Relaxed structures from a DFT study of interstitial H at the As core of the 90° Shockley partial in AlAs (F-43m)

They can include metastable forms and reference structures, such as a clean host or a free molecule. Learned potentials proposed many of the starting structures, and made any amorphous part.

The defect in the dipole's cell (Al288As288H, charge -3), relaxed in r2SCAN:
577
Lattice="19.6482 -19.728 0.0167 22.0094 19.728 -0.0284 0 0 16.0645" pbc="T T T"
As 22.631 -13.556 0.008
As 10.983 -10.281 0.007
As 17.978 -10.27 0.007
As 24.898 -10.242 0.011
Al 20.302 -9.447 0.012
Al 27.209 -9.436 0.005
As 20.343 -6.987 0.019
As 27.23 -6.99 0.023
Al 15.715 -6.154 0.005
Al 22.665 -6.152 0.021
Al 29.542 -6.197 0.036
Al 8.611 -6.128 0.01
As 29.591 -3.753 0.047
As 8.518 -3.67 0.014
As 15.849 -3.697 0.007
As 22.788 -3.697 0.032
Al 18.214 -2.875 0.021
Al 25.116 -2.855 0.027
As 18.578 -0.433 0.018
As 25.422 -0.408 0.038
Al 1.114 0.419 0.002
Al 7.932 0.407 0.038
Al 20.905 0.416 0.024
As 28.189 2.837 0.019
As 21.193 2.871 0.019
As 14.398 3.014 -0.005
Al 30.591 3.595 0.017
Al 23.53 3.701 0.024
Al 16.685 3.751 0.013
As 30.636 6.096 -0.001
As 16.754 6.192 0.011
As 23.635 6.167 0.011
Al 19.05 7.001 0.007
Al 25.969 6.982 0.014
As 12.149 9.435 -0.003
As 19.067 9.452 -0.002
As 25.999 9.451 -0.002
Al 14.463 10.202 0.004
Al 21.368 10.283 -0.008
Al 28.327 10.273 -0.003
As 14.448 12.633 0.012
As 28.3 12.742 -0.017
Al 23.632 13.569 -0.023
Al 31.91 -3.045 0.122
As 3.451 -0.413 0.067
Al 13.968 0.615 0.265
As 32.441 -0.636 0.491
Al 11.645 0.609 1.37
As 34.772 -0.619 1.643
As 12.256 -3.58 1.862
Al 35.159 -3.044 1.948
As 10.961 2.936 1.929
As 16.976 -16.844 1.993
Al 19.284 -16.014 2.008
As 19.172 -13.555 2.011
As 26.063 -13.517 1.997
Al 14.464 -12.774 2.006
Al 21.483 -12.73 2.016
As 14.471 -10.286 2.007
As 21.454 -10.271 2.018
As 28.334 -10.266 2.01
Al 16.808 -9.453 2.017
Al 30.647 -9.5 2.023
Al 9.825 -9.412 2.02
Al 23.762 -9.433 2.023
As 30.636 -7.071 2.039
As 16.855 -6.982 2.027
As 23.797 -6.98 2.028
As 9.84 -6.913 2.015
Al 19.196 -6.162 2.029
Al 26.11 -6.152 2.029
Al 12.19 -6.067 1.951
As 5.035 -3.669 2.016
As 19.33 -3.701 2.042
As 26.208 -3.699 2.039
Al 21.676 -2.86 2.042
Al 14.7 -2.821 1.996
As 28.748 -0.427 2.044
Al 39.358 0.433 1.96
As 4.224 2.874 1.996
As 17.764 2.861 2.02
As 24.678 2.88 2.037
Al 34.174 3.563 1.97
Al 20.069 3.699 2.029
Al 27.056 3.667 2.042
Al 6.486 3.763 1.965
Al 13.229 3.797 1.981
As 27.132 6.148 2.023
As 34.139 6.072 1.979
As 13.292 6.232 2.012
As 20.177 6.16 2.016
Al 29.483 6.942 2.022
Al 8.712 7.025 1.967
Al 15.604 6.982 2.017
Al 22.489 6.995 2.017
As 15.614 9.422 2.018
As 29.512 9.439 2.003
As 22.522 9.46 2.003
Al 17.908 10.252 2.006
Al 24.84 10.289 2.003
As 17.872 12.702 1.993
As 24.812 12.756 1.989
Al 20.16 13.545 1.985
Al 27.133 13.593 1.992
As 20.052 16.001 1.964
Al 22.333 16.848 1.969
As 22.024 19.305 1.979
Al 32.953 -6.353 2.057
As 32.932 -3.946 2.118
Al 28.53 -2.89 2.052
Al 7.359 -2.79 2.055
As 15.262 -0.426 2.075
As 21.99 -0.409 2.055
Al 4.651 0.428 2.051
Al 17.538 0.401 2.052
Al 24.345 0.426 2.057
As 31.736 2.791 2.061
As 7.03 -0.34 2.18
Al 31.039 0.405 2.17
H 33.27 -0.694 3.577
As 11.79 -0.39 3.684
Al 35.756 0.379 3.813
Al 11.2 -2.763 3.932
As 38.153 -0.425 3.895
As 20.443 -16.848 4.015
Al 22.741 -16.017 4.025
As 15.668 -13.576 4.01
As 22.631 -13.56 4.024
Al 17.994 -12.746 4.017
Al 24.929 -12.726 4.022
As 10.987 -10.285 4.022
As 17.978 -10.281 4.021
As 24.891 -10.275 4.028
Al 20.301 -9.453 4.026
Al 27.195 -9.463 4.023
Al 13.31 -9.411 4.008
As 20.348 -6.993 4.032
As 27.196 -7.025 4.039
As 13.335 -6.918 3.993
Al 29.503 -6.257 4.047
Al 22.669 -6.151 4.037
Al 15.695 -6.129 4.033
Al 8.684 -6.012 4.027
As 36.284 -3.765 3.999
As 15.796 -3.662 4.049
As 22.801 -3.696 4.044
As 8.715 -3.493 4.035
Al 3.799 -2.872 4.016
Al 18.182 -2.86 4.045
As 3.458 -0.418 4.015
Al 1.138 0.426 3.996
As 35.438 2.832 3.957
As 14.318 2.862 3.975
As 21.198 2.874 4.039
As 7.559 3.018 4
Al 16.621 3.676 4.019
Al 23.534 3.709 4.041
Al 37.772 3.684 3.963
Al 9.86 3.792 3.958
As 16.723 6.133 4.021
As 30.642 6.094 4.048
As 9.854 6.236 3.969
As 23.644 6.178 4.026
Al 32.98 6.942 3.997
Al 12.153 7.022 4.016
Al 19.026 6.966 4.022
Al 25.977 7.001 4.023
As 19.056 9.423 4.01
As 12.149 9.455 4.024
As 26.02 9.477 4.009
Al 14.469 10.202 4.034
Al 21.357 10.265 4.01
Al 28.354 10.315 4.004
As 21.321 12.725 3.994
As 28.361 12.806 3.995
Al 16.719 13.509 4.002
Al 23.624 13.557 3.995
As 23.507 16.016 3.98
Al 18.883 16.848 3.955
As 29.485 -3.833 4.079
Al 31.772 -3.13 4.105
Al 25.13 -2.855 4.06
As 18.548 -0.416 4.11
As 25.455 -0.409 4.067
Al 14.086 0.389 4.051
Al 20.885 0.419 4.075
As 28.201 2.831 4.069
Al 30.601 3.595 4.094
As 14.454 12.63 4.051
As 31.867 -0.69 4.175
Al 27.834 0.356 4.182
Al 8.048 0.62 4.274
Al 10.366 0.607 5.389
As 34.887 -0.452 5.899
Al 39.303 0.415 5.927
As 10.974 2.941 5.944
As 16.95 -16.855 6.005
Al 19.267 -16.027 6.02
As 19.163 -13.564 6.028
As 26.061 -13.516 6.044
Al 14.493 -12.744 6.019
Al 21.476 -12.738 6.032
As 14.484 -10.266 6.012
As 21.448 -10.277 6.036
As 28.339 -10.265 6.03
Al 30.649 -9.481 6.049
Al 9.826 -9.412 6.029
Al 16.819 -9.448 6.028
Al 23.756 -9.437 6.034
As 16.866 -6.984 6.028
As 23.791 -6.984 6.046
As 9.84 -6.915 6.031
Al 19.204 -6.164 6.039
Al 12.187 -6.067 6.022
As 5.013 -3.702 6.015
As 19.339 -3.707 6.041
As 12.246 -3.578 6.027
Al 35.134 -2.915 5.995
Al 7.324 -2.809 6.026
As 4.215 2.88 6.024
As 17.738 2.858 6.037
As 24.673 2.883 6.05
Al 34.241 3.643 6.007
Al 13.263 3.73 5.992
Al 20.057 3.688 6.041
Al 6.486 3.764 6.034
As 34.182 6.127 6.001
As 13.286 6.181 6.011
As 20.17 6.153 6.033
As 27.125 6.169 6.035
Al 8.714 7.021 5.989
Al 15.596 6.957 6.029
Al 22.486 6.986 6.032
Al 29.471 6.974 6.035
As 15.617 9.397 6.032
As 22.518 9.45 6.019
As 29.507 9.461 6.017
Al 17.909 10.238 6.016
Al 24.837 10.276 6.017
As 17.88 12.687 5.998
As 24.803 12.739 6.003
Al 20.16 13.553 5.996
Al 27.122 13.569 5.999
As 20.047 16.015 5.97
Al 22.33 16.858 5.983
As 22.017 19.318 5.965
As 30.641 -7.048 6.059
Al 32.952 -6.298 6.07
Al 26.105 -6.16 6.051
As 32.924 -3.871 6.102
As 26.207 -3.714 6.069
Al 21.683 -2.866 6.052
Al 14.661 -2.799 6.076
Al 28.503 -2.825 6.088
As 29.071 -0.47 6.104
As 6.755 -0.409 6.104
As 22.016 -0.419 6.061
Al 4.484 0.418 6.061
Al 17.366 0.412 6.103
Al 24.346 0.424 6.064
As 31.907 2.778 6.09
Al 27.038 3.695 6.055
As 14.978 -0.352 6.203
Al 32.527 0.361 6.261
As 10.223 -0.404 7.686
Al 10.837 -2.787 7.939
Al 35.979 0.386 7.871
As 20.428 -16.852 8.032
Al 22.725 -16.02 8.042
As 15.674 -13.562 8.031
As 22.629 -13.557 8.042
Al 17.997 -12.737 8.038
Al 24.918 -12.69 8.038
As 10.984 -10.28 8.04
As 17.977 -10.272 8.041
As 24.896 -10.244 8.044
Al 13.317 -9.439 8.026
Al 20.301 -9.448 8.045
Al 27.207 -9.438 8.039
As 13.365 -6.962 8.008
Al 15.716 -6.154 8.039
Al 8.611 -6.129 8.043
As 36.291 -3.798 7.976
As 8.519 -3.67 8.047
As 15.851 -3.696 8.04
Al 3.817 -2.861 8.032
As 38.292 -0.436 7.973
Al 1.106 0.418 8.037
Al 27.814 0.364 7.991
As 28.195 2.836 8.047
As 35.466 2.826 8.006
As 7.624 2.883 8.014
As 14.398 3.014 8.027
Al 37.779 3.698 7.999
Al 9.879 3.775 7.959
Al 16.685 3.752 8.046
As 30.637 6.099 8.029
As 9.849 6.217 7.992
As 16.753 6.192 8.044
As 23.636 6.166 8.045
Al 32.974 6.947 8.012
Al 12.155 6.995 8.02
Al 19.05 7.001 8.04
Al 25.969 6.981 8.049
As 12.148 9.433 8.032
As 19.067 9.453 8.031
As 25.999 9.451 8.031
Al 14.465 10.194 8.037
Al 21.367 10.283 8.025
Al 28.328 10.273 8.03
As 14.451 12.622 8.046
As 21.325 12.742 8.009
As 28.3 12.742 8.015
Al 16.724 13.487 8
Al 23.631 13.569 8.01
As 23.518 16.028 7.994
Al 18.888 16.828 7.984
As 20.343 -6.988 8.053
As 27.227 -6.993 8.056
Al 22.665 -6.152 8.056
Al 29.537 -6.199 8.071
As 29.582 -3.757 8.078
As 22.79 -3.696 8.067
Al 18.216 -2.874 8.055
Al 25.118 -2.854 8.069
As 3.446 -0.413 8.099
As 18.581 -0.432 8.053
As 25.441 -0.409 8.07
Al 7.933 0.407 8.072
Al 20.909 0.415 8.062
As 21.193 2.87 8.052
Al 30.594 3.598 8.062
Al 23.532 3.7 8.059
Al 31.899 -3.042 8.157
Al 13.968 0.615 8.298
As 32.413 -0.636 8.502
Al 11.645 0.609 9.403
As 34.75 -0.62 9.711
As 12.256 -3.58 9.895
As 16.969 -16.85 10.028
Al 19.276 -16.017 10.042
As 19.17 -13.557 10.044
As 26.062 -13.517 10.03
Al 14.463 -12.776 10.04
Al 21.481 -12.731 10.049
As 14.472 -10.287 10.04
As 28.332 -10.266 10.043
As 9.841 -6.914 10.048
Al 12.19 -6.067 9.984
As 5.035 -3.669 10.048
Al 35.136 -3.039 9.989
Al 14.7 -2.821 10.029
Al 39.333 0.422 10.003
As 4.224 2.874 10.029
As 10.961 2.936 9.961
Al 34.161 3.559 10.011
Al 6.485 3.764 9.998
Al 13.229 3.797 10.013
As 34.14 6.071 10.012
As 13.291 6.232 10.045
As 20.177 6.161 10.048
Al 8.711 7.025 10
Al 22.49 6.995 10.05
As 29.513 9.438 10.036
As 22.522 9.46 10.035
Al 17.907 10.255 10.038
Al 24.84 10.289 10.035
As 17.869 12.705 10.024
As 24.812 12.756 10.021
Al 20.156 13.549 10.018
Al 27.133 13.593 10.025
As 20.045 16.004 9.997
Al 22.326 16.85 10.001
As 22.008 19.305 10.009
As 21.455 -10.272 10.051
Al 16.808 -9.454 10.051
Al 30.644 -9.498 10.057
Al 9.826 -9.412 10.054
Al 23.763 -9.431 10.057
As 30.632 -7.071 10.072
As 16.856 -6.982 10.06
As 23.801 -6.978 10.062
Al 32.948 -6.354 10.083
Al 19.197 -6.161 10.063
Al 26.115 -6.148 10.065
As 32.921 -3.959 10.141
As 19.333 -3.7 10.076
As 26.221 -3.696 10.075
Al 21.68 -2.859 10.078
Al 28.546 -2.883 10.098
Al 7.359 -2.79 10.088
As 15.262 -0.425 10.107
As 22.004 -0.409 10.089
As 28.792 -0.428 10.083
Al 4.649 0.428 10.083
Al 17.538 0.401 10.085
Al 24.366 0.422 10.095
As 31.736 2.788 10.088
As 17.764 2.862 10.053
As 24.683 2.878 10.069
Al 20.069 3.699 10.062
Al 27.062 3.663 10.076
As 27.135 6.145 10.055
Al 29.485 6.941 10.056
Al 15.604 6.982 10.051
As 15.614 9.422 10.053
As 7.029 -0.34 10.212
Al 31.099 0.379 10.271
As 11.79 -0.39 11.716
As 38.124 -0.419 11.94
Al 35.672 0.342 11.851
As 20.442 -16.848 12.046
As 15.664 -13.586 12.042
Al 13.31 -9.412 12.04
As 13.335 -6.918 12.025
As 36.278 -3.764 12.032
Al 3.797 -2.872 12.047
Al 11.2 -2.763 11.964
As 3.455 -0.418 12.045
Al 1.133 0.424 12.024
As 35.421 2.813 11.993
As 14.318 2.862 12.008
As 7.559 3.018 12.033
Al 37.753 3.668 11.997
Al 9.86 3.793 11.99
As 9.854 6.237 12.001
Al 32.98 6.941 12.03
Al 12.153 7.024 12.048
As 19.055 9.424 12.041
As 26.021 9.476 12.041
Al 21.356 10.267 12.042
Al 28.354 10.314 12.036
As 21.319 12.726 12.025
As 28.361 12.806 12.027
Al 16.715 13.514 12.034
Al 23.622 13.558 12.026
As 23.505 16.016 12.01
Al 18.873 16.863 11.988
Al 22.74 -16.016 12.056
As 22.633 -13.557 12.056
Al 17.989 -12.75 12.05
Al 24.931 -12.721 12.054
As 10.988 -10.286 12.055
As 17.977 -10.284 12.054
As 24.898 -10.268 12.06
Al 20.301 -9.453 12.059
Al 27.202 -9.449 12.056
As 20.351 -6.992 12.064
As 27.215 -7.007 12.071
Al 29.523 -6.215 12.08
Al 15.695 -6.129 12.065
Al 22.673 -6.148 12.07
Al 8.684 -6.012 12.059
As 29.552 -3.788 12.112
As 15.796 -3.661 12.081
As 22.811 -3.694 12.078
As 8.714 -3.493 12.067
Al 31.837 -2.983 12.117
Al 18.182 -2.859 12.077
Al 25.143 -2.851 12.095
As 32.248 -0.639 12.064
As 18.55 -0.416 12.14
As 25.486 -0.408 12.106
Al 14.086 0.389 12.082
Al 20.888 0.419 12.103
As 28.21 2.831 12.102
As 21.2 2.874 12.07
Al 30.612 3.589 12.126
Al 16.621 3.677 12.051
Al 23.536 3.709 12.072
As 16.723 6.135 12.054
As 30.644 6.092 12.081
As 23.645 6.177 12.057
Al 19.026 6.967 12.054
Al 25.979 6.999 12.054
As 12.149 9.457 12.056
Al 14.467 10.208 12.067
As 14.45 12.635 12.082
Al 27.881 0.352 12.22
Al 8.048 0.62 12.306
Al 10.366 0.608 13.42
Al 39.307 0.41 13.947
As 16.95 -16.858 14.035
Al 14.489 -12.748 14.048
As 14.483 -10.269 14.044
As 5.012 -3.702 14.046
Al 35.135 -2.909 14.03
As 34.886 -0.458 13.971
As 10.975 2.941 13.976
Al 34.229 3.629 14.034
Al 13.263 3.73 14.024
As 34.179 6.119 14.034
As 13.286 6.182 14.043
Al 8.715 7.024 14.02
As 29.507 9.459 14.049
Al 17.909 10.238 14.047
Al 24.837 10.276 14.048
As 17.88 12.686 14.028
As 24.802 12.739 14.034
Al 20.158 13.555 14.027
Al 27.122 13.569 14.03
As 20.046 16.015 13.998
Al 22.329 16.858 14.014
As 22.022 19.318 13.998
Al 19.265 -16.028 14.051
As 19.164 -13.564 14.059
As 26.062 -13.514 14.076
Al 21.477 -12.736 14.064
As 21.451 -10.275 14.068
As 28.341 -10.261 14.062
Al 30.649 -9.475 14.079
Al 9.826 -9.413 14.061
Al 16.818 -9.45 14.059
Al 23.76 -9.433 14.065
As 16.866 -6.985 14.059
As 23.8 -6.979 14.078
As 30.644 -7.042 14.09
As 9.839 -6.915 14.063
Al 32.949 -6.276 14.098
Al 19.204 -6.164 14.07
Al 12.187 -6.067 14.053
Al 26.115 -6.149 14.081
As 32.921 -3.852 14.124
As 19.339 -3.707 14.072
As 26.232 -3.704 14.102
As 12.246 -3.578 14.059
Al 21.683 -2.866 14.081
Al 7.323 -2.809 14.058
Al 14.66 -2.799 14.107
Al 28.535 -2.806 14.111
As 6.754 -0.409 14.135
As 22.017 -0.419 14.089
Al 4.483 0.418 14.09
Al 17.366 0.412 14.133
Al 24.347 0.424 14.088
As 31.899 2.758 14.126
As 4.216 2.881 14.054
As 17.738 2.858 14.068
As 24.674 2.883 14.081
Al 20.057 3.688 14.071
Al 27.041 3.694 14.085
Al 6.486 3.765 14.065
As 20.17 6.153 14.064
As 27.126 6.169 14.067
Al 15.595 6.961 14.061
Al 22.486 6.986 14.063
Al 29.472 6.972 14.065
As 15.616 9.401 14.066
As 22.518 9.45 14.05
As 29.113 -0.451 14.165
As 14.978 -0.351 14.234
Al 32.459 0.309 14.228
As 10.223 -0.404 15.718
Al 36.023 0.406 15.886
As 13.364 -6.962 16.04
As 36.3 -3.807 16.004
Al 10.836 -2.786 15.971
As 38.32 -0.438 16.009
Al 27.788 0.365 16.006
As 35.475 2.833 16.035
As 7.624 2.883 16.046
Al 37.786 3.705 16.027
Al 9.879 3.775 15.991
As 9.85 6.218 16.023
Al 32.973 6.946 16.04
As 21.326 12.742 16.04
Al 16.727 13.482 16.033
As 23.519 16.028 16.025
Al 18.896 16.825 16.016
As 20.43 -16.852 16.063
Al 22.726 -16.019 16.073
As 15.677 -13.558 16.061
Al 18 -12.735 16.069
Al 24.919 -12.689 16.07
Al 13.317 -9.44 16.057
Al 3.818 -2.861 16.064
Al 12.156 6.997 16.051
